Simulation summary

| compound | symmetry | theory | spectral extent of optical hyperbolicity [eV] | mean interband ε″ (800–2500 nm) |
|---|---|---|---|---|
| Ba$_2$CuGa$_7$ | P$\bar{4}$m2, no. 115 | DFT (r2SCAN) | 0.00 | 32 |
| V$_3$AuC$_2$ | P6$_3$/mmc, no. 194 | DFT (r2SCAN) | 0.00 | 46 |
| Sn$_3$SbTe$_2$ | I4mm, no. 107 | r2SCAN+rVV10 | 0.00 | 54 |
| Nb$_4$AuC$_2$O | P$\bar{6}$m2, no. 187 | DFT (r2SCAN) | 0.00 | 43 |
| BaSr$_3$Mg$_8$ | P3m1, no. 156 | DFT (r2SCAN) | 0.00 | 45 |
| Mg$_3$Au$_2$In | Pmc2$_1$, no. 26 | DFT (r2SCAN) | 0.00 | 61 |
| Sr$_2$PdAu$_4$Ga$_3$ | P$\bar{4}$m2, no. 115 | DFT (r2SCAN) | 0.00 | 34 |
| La3Pt8Ge3 | C2/m | DFT (r2SCAN) | 0.00 | 38 |
| Mg$_5$Ga$_4$Ge | P4/mmm, no. 123 | DFT (r2SCAN) | 0.10 | 26 |
| HfZrCu | P4/mmm, no. 123 | DFT (r2SCAN) | 0.00 | 41 |
| Ti$_5$Mo | P$\bar{1}$, no. 2 | DFT (r2SCAN) | 0.00 | 50 |
| Y3GeTe2 | Immm | r2SCAN+rVV10 | 0.00 | 1.8 |